Computed values

Within r²SCAN with HSE06 band edges, nitrogen on the oxygen site in Ca₂BiVO₆ (Cmc2₁, no. 36) (site 4a: 0 0.05 0.32) is found to have a (0/-) level relative to the valence band maximum of 0.86 eV and a (0/-) level's depth below the conduction band minimum of 3.34 eV.